Simulation summary

With DFT-PBEsol, we obtain for K3RbCl8 [P1] an average nearest-neighbor distance around Rb (CN = 7) of 3.250 Å.